Simulation summary

When the reaction SiHCl(g) → SiHCl* (addition to dangling bonds; the Si atom bridges the two sites) at the two atoms of one dimer (bare Ge and bare Ge) on Si(001)-(2×1):H surface, apart from the reacting sites (2.36 nm² cell) is calculated with rev-vdW-DF2//r2SCAN+rVV10 (remark: not checked against measurements; one of the step's bonds has already formed), the adsorption energy prior to reaction, negative for binding is -1.69 eV.